Calculated properties

At the DD-PBE0 on HSE06 geometries level, Ge on Ga's site next to interstitial F in wurtzite GaN (P63mc) (charge +1, spin 1/2, about C1 symmetry, nucleus: F with 1 Ga at 1.87 Å, part of the defect, 2.15 Å from the atom with the most spin) (remark: this charge is never the stable one) shows a ¹⁹F isotropic hfc constant of 311 MHz, a ¹⁹F dipolar hyperfine coupling T (A∥ = A$_{iso}$ + 2T) of 137 MHz and a net spin within the atom's Voronoi cell of 0.070 electrons.

At the DD-PBE0 on HSE06 geometries level, F on O's site next to La on Hf's site in HfO2 (Pca21) (charge -1, spin 1/2, on the O site with 3 Hf at a mean 2.10 Å, about C1 symmetry, nucleus: F with 2 Hf at 2.15 to 2.17 Å and 1 La at 2.47 Å, part of the defect, 2.15 Å from the atom with the most spin) (remark: this charge is never the stable one; the electron may be partly the host's own) shows a ¹⁹F isotropic hfc constant of -2.47 MHz, a ¹⁹F dipolar hyperfine coupling T (A∥ = A$_{iso}$ + 2T) of 3.70 MHz and a net spin within the atom's Voronoi cell of 0.007 electrons.